Computed values

1. (1 1 0)-oriented Al2Ga2InN5 surface (I4mm), 8.6 Å film: HSE06 hybrid DFT ionization potential 4.89 eV
2. (1 1 0)-oriented chalcopyrite copper gallium diselenide surface, 4.0 Å film: PBEsol+D3 ionization potential 5.50 eV
3. (11-20)-oriented CaMg2S3 surface (P-3m1), 9.4 Å film: N12 ionization potential 4.47 eV
4. (10-10)-oriented AsBa2Pd6Si surface (R-3m), 7.7 Å film: DFT-LDA ionization potential 3.50 eV
5. (11-20)-oriented BeS2Zn surface (Cm), 7.2 Å film: DFT (PBEsol) ionization potential 6.31 eV
6. (1 0 0)-oriented AgAlCd2O4 surface (I-42m), 5.1 Å film: r²SCAN+rVV10 ionization potential 6.36 eV
7. (1 1 0)-oriented H6K3Re surface (Fm-3m), 9.0 Å film: HSE06 hybrid DFT (remark: doubtful) ionization potential 2.16 eV
8. (11-20)-oriented InNaSe2 surface (R-3m), 7.9 Å film: r2SCAN meta-GGA ionization potential 5.67 eV
9. (1 1 0)-oriented Pb3Se2Sn2Te3 surface (C2/m), 8.3 Å film: MVS ionization potential 4.76 eV
10. (1 0 0)-oriented As2SrZn2 surface (I4/mmm), 8.0 Å film: HSE06 hybrid DFT ionization potential 4.08 eV
11. CaOCl, neutral Cl vacancy in a sheet, 24-atom cell: MS0 (remark: doubtful) ionization potential 6.79 eV
12. (0 0 1)-oriented Br2LiRb surface (P4/nmm), 9.6 Å film: TASK ionization potential 6.13 eV
13. α-magnesium chloride (R-3m), nanosheet, 2 layers: rSCAN ionization potential 8.66 eV
14. Pb4SnS2Se3 (R-3m), (11-20) surface, 4.2 Å film: r2SCAN meta-GGA ionization potential 4.74 eV
15. (1 0 0)-oriented Pd2S3Se surface (P2_1), 17.3 Å film: rev-vdW-DF2 ionization potential 4.89 eV
16. ScTe4, slab cut parallel to the (100) plane, about 13 Å thick, with Se for the outermost Te: r2SCAN meta-GGA ionization potential 5.62 eV
17. KSnH (P21/m), (010) surface, 13.7 Å film: r2SCAN meta-GGA ionization potential 2.88 eV
18. CsBr3 (Pnma), (010) surface, 6.5 Å film: DFT (PBEsol) ionization potential 6.10 eV
19. BiSeBr (P63mc), sheet, 3 layers: PBEsol+D3(BJ) (remark: doubtful) ionization potential 6.28 eV
20. (11-20)-oriented BaClNSr surface (R3m), 11.8 Å film: r²SCAN+D4+SOC ionization potential 2.31 eV
21. (11-20)-oriented AlCrF6 surface (R-3), 5.0 Å film: DFT-LDA ionization potential 7.78 eV
22. Ag2CdI4 (I-42m), (101) surface, 5.7 Å film: DFT-LDA ionization potential 6.22 eV
23. (1 0 1)-oriented tristrontium aluminate surface (I4/mmm), 7.4 Å film: HSE06 hybrid DFT ionization potential 5.51 eV
24. Hf4ZrS4Se6 (Cm), sheet, 1 layer: HISS ionization potential 6.72 eV